Simulation summary

r2SCAN+rVV10 predicts that Ba2AgZn3Sb4 (space group P-4m2) has a reflectance at 450 nm of 50 %, a reflectance at 550 nm of 45 %, a reflectance at 633 nm of 41 % and a reflectance at 650 nm of 41 %. r²SCAN gives YCu4P2 (space group P42/mnm) a reflectance at 450 nm of 51 %, a reflectance at 550 nm of 44 %, a reflectance at 633 nm of 41 % and a reflectance at 650 nm of 43 %. r²SCAN predicts that intermetallic Ca4PdPt2Ag (space group R-3m, no. 166) has a reflectance at 450 nm of 55 %, a reflectance at 550 nm of 65 %, a reflectance at 633 nm of 71 % and a reflectance at 650 nm of 72 %. r²SCAN predicts that intermetallic Pd9Au2Bi4 (space group P-3m1, no. 164) has a reflectance at 450 nm of 54 %, a reflectance at 550 nm of 54 %, a reflectance at 633 nm of 56 % and a reflectance at 650 nm of 56 %. r²SCAN gives La4Au2N (lanthanum gold nitride) (space group Cmce, no. 64) a reflectance at 450 nm of 40 %, a reflectance at 550 nm of 50 %, a reflectance at 633 nm of 54 % and a reflectance at 650 nm of 55 %. r2SCAN+rVV10 gives AuIn2Te (space group Pmn21) a reflectance at 450 nm of 57 %, a reflectance at 550 nm of 60 %, a reflectance at 633 nm of 57 % and a reflectance at 650 nm of 57 %. r²SCAN gives intermetallic YPd4Au3 (space group Pmma, no. 51) a reflectance at 450 nm of 49 %, a reflectance at 550 nm of 54 %, a reflectance at 633 nm of 57 % and a reflectance at 650 nm of 57 %. r²SCAN predicts that YZrNbN3 (yttrium zirconium niobium nitride) (space group P21/m, no. 11) has a reflectance at 450 nm of 32 %, a reflectance at 550 nm of 32 %, a reflectance at 633 nm of 34 % and a reflectance at 650 nm of 35 %. r²SCAN predicts that Ca2Zn5Ga (space group Cmcm) has a reflectance at 450 nm of 58 %, a reflectance at 550 nm of 68 %, a reflectance at 633 nm of 70 % and a reflectance at 650 nm of 71 %. r²SCAN predicts that Sc6Sn2P (space group P-62m) has a reflectance at 450 nm of 41 %, a reflectance at 550 nm of 46 %, a reflectance at 633 nm of 49 % and a reflectance at 650 nm of 49 %. r²SCAN gives intermetallic Zn2In2Ga3 (space group C2/m, no. 12) a reflectance at 450 nm of 89 %, a reflectance at 550 nm of 88 %, a reflectance at 633 nm of 88 % and a reflectance at 650 nm of 87 %. r²SCAN gives palladium monosilicide (space group P4/nmm, no. 129) a reflectance at 450 nm of 56 %, a reflectance at 550 nm of 46 %, a reflectance at 633 nm of 46 % and a reflectance at 650 nm of 47 %. r2SCAN+rVV10 gives RbGa2Bi2 (space group I4/mmm) a reflectance at 450 nm of 43 %, a reflectance at 550 nm of 41 %, a reflectance at 633 nm of 43 % and a reflectance at 650 nm of 44 %. r²SCAN gives Sc2GeSe (space group Pmmn, no. 59) a reflectance at 450 nm of 42 %, a reflectance at 550 nm of 41 %, a reflectance at 633 nm of 42 % and a reflectance at 650 nm of 43 %. r²SCAN predicts that intermetallic ScZr3Mo8 (space group R3m, no. 160) has a reflectance at 450 nm of 62 %, a reflectance at 550 nm of 66 %, a reflectance at 633 nm of 65 % and a reflectance at 650 nm of 65 %. r2SCAN+rVV10 predicts that intermetallic BaPdBi (space group P-6m2, no. 187) has a reflectance at 450 nm of 25 %, a reflectance at 550 nm of 50 %, a reflectance at 633 nm of 49 % and a reflectance at 650 nm of 47 %. r²SCAN gives Zr3Au4 (space group I4/mmm) a reflectance at 450 nm of 52 %, a reflectance at 550 nm of 54 %, a reflectance at 633 nm of 50 % and a reflectance at 650 nm of 50 %. r²SCAN predicts that LuZn12 (space group I4/mmm) has a reflectance at 450 nm of 72 %, a reflectance at 550 nm of 66 %, a reflectance at 633 nm of 61 % and a reflectance at 650 nm of 60 %. r²SCAN gives intermetallic Co4Rh (space group I4/m, no. 87) a reflectance at 450 nm of 61 %, a reflectance at 550 nm of 63 %, a reflectance at 633 nm of 63 % and a reflectance at 650 nm of 63 %. r²SCAN predicts that Ta3SnC2 (tantalum tin carbide) (space group P63/mmc, no. 194) has a reflectance at 450 nm of 53 %, a reflectance at 550 nm of 59 %, a reflectance at 633 nm of 61 % and a reflectance at 650 nm of 61 %. r²SCAN predicts that Sr2Pd4CuAs3 (strontium palladium copper arsenide) (space group P-4m2, no. 115) has a reflectance at 450 nm of 44 %, a reflectance at 550 nm of 48 %, a reflectance at 633 nm of 49 % and a reflectance at 650 nm of 48 %. r²SCAN gives Ba3Al2SnSi (barium aluminum tin silicide) (space group Imm2, no. 44) a reflectance at 450 nm of 45 %, a reflectance at 550 nm of 41 %, a reflectance at 633 nm of 40 % and a reflectance at 650 nm of 41 %. r²SCAN predicts that TcBe8Al3 (space group P3m1) has a reflectance at 450 nm of 58 %, a reflectance at 550 nm of 56 %, a reflectance at 633 nm of 53 % and a reflectance at 650 nm of 54 %. r2SCAN+rVV10 predicts that intermetallic CaLaCu (space group I4mm, no. 107) has a reflectance at 450 nm of 54 %, a reflectance at 550 nm of 60 %, a reflectance at 633 nm of 61 % and a reflectance at 650 nm of 61 %. r²SCAN predicts that intermetallic Fe2Pt3Ag (space group P4/mmm, no. 123) has a reflectance at 450 nm of 60 %, a reflectance at 550 nm of 61 %, a reflectance at 633 nm of 62 % and a reflectance at 650 nm of 62 %. r²SCAN gives Ti2Mo3Si3 (space group Ibam) a reflectance at 450 nm of 50 %, a reflectance at 550 nm of 54 %, a reflectance at 633 nm of 58 % and a reflectance at 650 nm of 59 %. r²SCAN predicts that intermetallic CaPt2Sn2 (space group P21/m, no. 11) has a reflectance at 450 nm of 52 %, a reflectance at 550 nm of 64 %, a reflectance at 633 nm of 68 % and a reflectance at 650 nm of 68 %. r2SCAN+rVV10 predicts that CoRuSe2 (cobalt ruthenium selenide) (space group P-4m2, no. 115) has a reflectance at 450 nm of 42 %, a reflectance at 550 nm of 49 %, a reflectance at 633 nm of 47 % and a reflectance at 650 nm of 48 %. r²SCAN gives intermetallic YCu2Al5 (space group Immm, no. 71) a reflectance at 450 nm of 66 %, a reflectance at 550 nm of 64 %, a reflectance at 633 nm of 59 % and a reflectance at 650 nm of 59 %. r²SCAN gives intermetallic Ca2AgGa3 (space group Fmmm, no. 69) a reflectance at 450 nm of 45 %, a reflectance at 550 nm of 57 %, a reflectance at 633 nm of 64 % and a reflectance at 650 nm of 64 %. r2SCAN+rVV10 gives KAuTe (potassium gold telluride) (space group P63/mmc, no. 194) a reflectance at 450 nm of 26 %, a reflectance at 550 nm of 24 %, a reflectance at 633 nm of 23 % and a reflectance at 650 nm of 23 %. r²SCAN predicts that Y3Pd2Si4 (yttrium palladium silicide) (space group C2/m, no. 12) has a reflectance at 450 nm of 35 %, a reflectance at 550 nm of 47 %, a reflectance at 633 nm of 54 % and a reflectance at 650 nm of 54 %.